HSE06 predicts that the (001) facet of Al2Si2O7 (C2/c) (Al termination above 2 O, from the bulk band edges) has an ionization energy of 7.81 eV.
r2SCAN gives the (001) facet of Sr2MgTeO6 (C2/m) (half a layer of Mg termination above O, from the bulk band edges) an ionization energy of 4.59 eV.
HSE06 predicts that the (001) facet of KLaTiO4 (P4/nmm) (K termination above O, from the bulk band edges) has an ionization energy of 4.71 eV.
r2SCAN gives the (010) facet of NaNb6O15F (Amm2) (Nb2O3 termination above O, from the bulk band edges) an ionization energy of 8.00 eV.
r2SCAN+rVV10 predicts that the (210) facet of Zn3BeTe4 (P-43m) (half a layer of Zn termination above Te, Zn (out of ZnBe) and Te, from the bulk band edges) has an ionization energy of 5.01 eV.
HSE06 gives the (100) facet of La5V2O12 (C2) (2 La termination above 4 O, from the bulk band edges) an ionization energy of 3.51 eV.
r2SCAN predicts that the (001) facet of BaZnOS (Cmcm) (half a layer of BaZnS termination above O, from the bulk band edges) has an ionization energy of 4.19 eV.
r2SCAN gives the (011) facet of Sn(SeO3)2 (P21/c) (O termination above Se and O, from the bulk band edges) an ionization energy of 8.18 eV.